Crystal, System, Functional, Remark, Result
elementary step Al(CH3CH(CH2)CH3)3Br* → Al(CH3CH(CH2)CH3)2Br* + CH3CH(CH2)CH3* over the Al–Sc-terminated (111) surface of Al3Sc, -, RPBE//rev-vdW-DF2, -, activation barrier relative to the adsorbed reactant 0.39 eV
reaction RhCp(CO)2* → RhCp(CO)* + CO* on Rh(111) precovered with 3.8 NH per nm², surface cell area 1.57 nm², r²SCAN+rVV10//rev-vdW-DF2, the same calculation in rev-vdW-DF2 missed its lab check on clean surfaces' barriers; the slab's lower magnetic state isn't used, "activation barrier relative to the adsorbed reactant 0.27 eV; saddle-point energy with respect to the gaseous reactant -3.07 eV; ΔEa,app (covered − clean), with gas-phase reference states 0.53 eV"
MoOI2* dissociation to MoI2* + O* at the (321) surface of molybdenum, -, r²SCAN+rVV10//rev-vdW-DF2, "the same calculation in rev-vdW-DF2 missed its lab check; a bond is so stretched that an adsorbate may be little more than its pieces; the barrier may be far too high, as the path may not begin at the reactant's lowest pose", activation barrier relative to the adsorbed reactant 0.65 eV
the reaction CH3C(C)CH3* → CH3C(C)CH2* + H* on Mo/N-terminated β-Mo2N(001), -, rev-vdW-DF2, this method missed its lab check, activation barrier relative to the adsorbed reactant 0.68 eV